Q: What does PBEsol give for random substitution of aluminum by antimony in nickel monoaluminide in Pm-3m (2.8 per 100 lattice sites, or 6% of the Al sites)?
A: The shortest distance from Sb to the nearest Sb is 3.09 Å, the shortest distance from Sb to the nearest Al is 2.82 Å, the shortest distance from Sb to the nearest Ni is 2.50 Å, the shortest distance from Al to the nearest Al is 2.75 Å, the shortest distance from Al to the nearest Ni is 2.39 Å and the shortest distance from Ni to the nearest Ni is 2.71 Å.